Calculated properties

Si(111) with a single hydrogen atom chemisorbed on each first-layer silicon atom, etch step (*Si)SiBr3 + HBr(g) → *SiH + SiBr4(g) (HBr breaking the last Si-Si back bond; once the site has reacted with 2 HBr), 1.15 nm² surface cell; r2SCAN+rVV10 (remark: not checked against measurements; may include the relief of strain in an etched pit); energy of the separated products relative to the separated reactants: -1.29 eV; reaction energy before product desorption (relative to isolated reactants): -1.70 eV; E_des of the gaseous product: 0.40 eV